First-principles data

crystal & case & method & remark & smallest bond length r(N–N) in the defect center [angstrom] \\
\hline
2H-AlN & N self-interstitial next to the N self-interstitial, defect charge -1, C1 point symmetry & HSE06 at r²SCAN's lattice & the defect has a further local mode, which wasn't calculated & 1.323 \\